First-principles data

Ir3InB [Pm-3m], neutral B vacancy, 40-atom cell, from the pure elements by HSE (remark: doubtful: it includes the strain energy of another functional's geometry) -> defect formation energy 0.5 eV
InGaAl2O6 [C2/c, No. 15] by r2SCAN+D3(BJ)-ATM -> mean electron mass 0.35 m_e
Zr5Pb3Te [P63/mcm, No. 193], titanium substitutional on zirconium (Ti_Zr) (8-fold site), 1 out of 20 by r²SCAN -> substitution energy 0.7 eV
Sn5HgSe6 [C2/m, No. 12] by r²SCAN -> density of states within about 0.4 eV of the Fermi level 0.259 states/eV per atom
VNbO4(001) surface [C2/m, No. 12], 6.2 Å thick layer by AM05 -> density of states within about 0.2 eV of the Fermi level 0.529 states/eV per atom, spin polarisation near the Fermi level 99.95 %, largest spin moment on one atom 1.801 μB
WMo2VTe8 [P-6m2, No. 187], neutral interstitial molybdenum (Mo_i), cell size N_atoms = 36 by PBEsol+DMFT -> largest lasting moment of a d shell in the paramagnet 0.131 μB, largest instantaneous moment of a d shell 1.861 μB
MgRh2 [Fd-3m], Ba substituting for Mg, 1 in 8 by LAK -> density of states within about 0.4 eV of the Fermi level 0.831 states/eV per atom
HfPd6Ag [P4/mmm], Li substituting for Pd (next to 4 Ag and 8 Pd), 1 in 24 by GGA-PBEsol -> density of states within about 0.4 eV of the Fermi level 0.747 states/eV per atom